Simulation summary

* FeI3 (space group C2/m): r2SCAN+rVV10 calculated bandgap 0.62 eV
* Li2Mn2O3 (space group I4/mmm): HSE06 hybrid DFT calculated bandgap 0.00 eV
* Rb2AgBrF8 (space group Immm, No. 71): r2SCAN meta-GGA calculated bandgap 1.47 eV
* bertrandite (Be4Si2O7(OH)2): DD-r2SCANH calculated bandgap 10.39 eV